Calculated properties

HSE06 hybrid DFT gives the B$_\text{i}^{×}$ defect in Nb$_4$Ir$_3$Rh (space group Pmmm, No. 47) (32 atoms per supercell) a density of states within about 0.4 eV of the Fermi energy of 0.599 states/eV per atom.
vdW-DF3-opt1 gives the La$_\text{i}^{×}$ defect in La$_2$Pt$_3$AuSi$_4$ (space group P-4m2, No. 115) (30 atoms per supercell) a density of states within about 0.4 eV of the Fermi energy of 0.372 states/eV per atom.
SOGGA gives the As$_\text{Sb}$ defect in Hf$_4$Bi$_2$SbP (space group P-3m1, No. 164) (1 out of 4) a density of states within about 0.4 eV of the Fermi energy of 0.317 states/eV per atom.
DFT (PBEsol) predicts that the Vac$_\text{Si}^{×}$ defect in Zr$_2$CoSi (space group Pmc2$_1$, No. 26) (32 atoms per supercell) has a density of states within about 0.4 eV of the Fermi energy of 0.949 states/eV per atom.
rMS-RPBEl predicts that the Cr$_\text{Mn}$ defect in β-manganese(IV) oxide (1 out of 8) has a density of states within about 0.4 eV of the Fermi energy of 0.100 states/eV per atom, a spin polarization near the Fermi level of -60.16 %, a total spin moment per cell of 1 μ_B and a largest atomic spin magnetic moment of 2.629 μ_B.
r2SCAN meta-GGA gives Ag$_4$Cu$_2$Al$_7$In (space group Pm, No. 6) (small pair separation) a density of states within about 0.4 eV of the Fermi energy of 0.321 states/eV per atom and a pairwise interaction energy ΔE$_{int}$ (positive = repulsive) of -0.074 eV.
MS-PBEl predicts that the Fe$_\text{Rh}$ defect in Mg$_4$RhCu$_3$ (space group P4/mmm, No. 123) (1 out of 4) has a density of states within about 0.4 eV of the Fermi energy of 0.379 states/eV per atom, a spin polarization near the Fermi level of -4.36 %, a total spin moment per cell of 2.86 μ_B and a largest atomic spin magnetic moment of 2.589 μ_B.
HISS predicts that the W$_\text{Bi}$ defect in Sc$_2$BiS (space group R-3m, No. 166) (1 out of 7) has a density of states within about 0.4 eV of the Fermi energy of 0.415 states/eV per atom.
DFT-LDA predicts that the Bi$_\text{Sc}$ defect in Sc$_2$AsSe (space group P6$_3$/mmc, No. 194) (doped with 25% bismuth) has a density of states within about 0.4 eV of the Fermi energy of 0.493 states/eV per atom.
DFT (PBEsol) predicts that the Vac$_\text{U}^{×}$ defect in UGa$_3$ (space group Pm-3m, No. 221) (32 atoms per supercell) has a density of states within about 0.4 eV of the Fermi energy of 1.259 states/eV per atom, a spin polarization near the Fermi level of 3.12 %, a total spin moment per cell of 2.864 μ_B and a largest atomic spin magnetic moment of 1.934 μ_B.
BEEF-vdW gives Ba$_4$Rh$_2$AuZn (space group P-6m2, No. 187) a density of states within about 0.4 eV of the Fermi energy of 0.803 states/eV per atom.
DFT (PBEsol) gives the Au$_\text{Ag}$ defect in AgCu$_6$ (space group I4/mmm, No. 139) (1 out of 5) a density of states within about 0.4 eV of the Fermi energy of 0.293 states/eV per atom.